Calculated properties

Formula	Space group	Method	Mean distance from Mn to its 6 nearest neighbours [Å]	Mean distance from Cr to its 6 nearest neighbours [Å]
MnCrAlB2	No. 12	DFT-PBEsol	2.144	2.143
TaMnCrS6	No. 8	r2SCAN+rVV10	2.351	2.398